DFT results

r2SCAN+rVV10 predicts that (Y, P) co-doped rutile TiO2 with 1 Y and 1 P on Ti sites in 16 formula units (most favorable arrangement found, P1 symmetry, no external stress) (remark: not checked against measurements; the rutile cell can't hold a distortion that may lower it) has an effective coordination number (ECoN) of Y of 5.9, a max. Y displacement from ideal site of 0.37 Å, an average distance from P to its bonded neighbors of 1.544 Å, a smallest nearest-neighbor distance around P of 1.529 Å, an effective coordination number (ECoN) of P of 4 and a max. P displacement from ideal site of 0.66 Å.

r2SCAN+rVV10 predicts that HfO2:Y,W (6.25 and 3.12 cat%, respectively) in the monoclinic P21/c phase (stress-free, Hf29Y2WO64 SQS supercell, one configuration) has an Y effective coordination number of 6.7, a mean bond length at Y sites of 2.246 Å, a Hf effective coordination number of 6.7, a mean bond length at Hf sites of 2.126 Å, a W effective coordination number of 6.2 and a mean bond length at W sites of 1.966 Å.

r2SCAN+rVV10 gives ZrO2 in the polar orthorhombic Pca2_1 structure with Y replacing 3.12% and Gd replacing 3.12% of the cations, charge-balanced by vacancies on 1.56% of the O sites (stress-free, Zr30YGdO63 SQS supercell, one configuration) an Y effective coordination number of 6.7, a mean bond length at Y sites of 2.270 Å, a Zr effective coordination number of 6.6, a mean bond length at Zr sites of 2.144 Å, a Gd effective coordination number of 6.1 and a mean bond length at Gd sites of 2.295 Å.

r2SCAN+rVV10 predicts that Hf0.5Zr0.5O2:Y,W (6.25 and 3.12 cat%, respectively) in the monoclinic P21/c phase (stress-free, Zr15Hf14Y2WO64 SQS supercell, one configuration) has an Y effective coordination number of 6.7, a mean bond length at Y sites of 2.250 Å, a Hf effective coordination number of 6.7, a mean bond length at Hf sites of 2.128 Å, a Zr effective coordination number of 6.7 and a mean bond length at Zr sites of 2.141 Å.

r2SCAN+rVV10 predicts that Y,V co-doped antipolar orthorhombic Pbca HfO2 with 6.25% Y and 6.25% V on the cation sites (stress-free, Hf28Y2V2O64 SQS supercell, one configuration) has an Y effective coordination number of 6.8, a mean bond length at Y sites of 2.258 Å, a Hf effective coordination number of 6.8, a mean bond length at Hf sites of 2.130 Å, a V effective coordination number of 5.9 and a mean bond length at V sites of 1.945 Å.

r2SCAN+rVV10 predicts that antipolar orthorhombic (Pbca) Hf0.5Zr0.5O2 with Y on 12.5% of the cation sites and compensating vacancies on 3.12% of the O sites (clamped to the polar phase's (001) plane at +2% biaxial strain, in its own lowest orientation, one quasi-random Hf14Zr14Y4O62 cell) has an Y effective coordination number of 6.6, a mean bond length at Y sites of 2.294 Å, a Hf effective coordination number of 6.6, a mean bond length at Hf sites of 2.136 Å, a Zr effective coordination number of 6.5 and a mean bond length at Zr sites of 2.152 Å.